Computed values

free-standing (100) slab of polar orthorhombic (Pca21) ZrO₂ with 6 cation layers, polar along c, each face carrying 1 H₂O per 26 Å² surface cell by r2SCAN+rVV10 (remark: not checked against measurements; sensitive to the arrangement of H) => magnitude of the difference between its faces' vacuum levels 0.00 eV, change in ionisation energy from the bare film (from the bulk band edge, mean of both faces) -0.61 eV
a free-standing (101) film of 5 cation layers cut from tetragonal (P42/nmc) HfO2, indexed on a 3.6 × 3.6 × 5.2 Å cell, with 3 HCl taken up on each face per 45 Å² cell by r2SCAN+rVV10 (remark: not checked against measurements; it may have no barrier to the lower form; some molecules are loosely bound and turn easily; sensitive to the arrangement of H; only metastable) => magnitude of the difference between its faces' vacuum levels 0.00 eV, change in ionisation energy from the bare film (from the bulk band edge, mean of both faces) 0.84 eV
a free-standing (101) film of 8 cation layers cut from tetragonal (P42/nmc) Hf0.5Zr0.5O2, indexed on a 3.6 × 3.6 × 5.2 Å cell, Hf and Zr in alternate planes, with 4 H2O taken up on each face per 45 Å² cell by PBEsol on r2SCAN+rVV10 geometries (remark: not checked against measurements; sensitive to the arrangement of H) => magnitude of the difference between its faces' vacuum levels 0.01 eV
free-standing slab model of the anatase (I41/amd) TiO₂ (112) surface containing 6 cation layers, with 1 adsorbed HF per face in a 29 Å² surface unit cell by HSE06 on r2SCAN+rVV10 geometries (remark: not checked against measurements; sensitive to the arrangement of H) => magnitude of the difference between its faces' vacuum levels 0.01 eV, change in ionisation energy from the bare film (from the bulk band edge, mean of both faces) 0.13 eV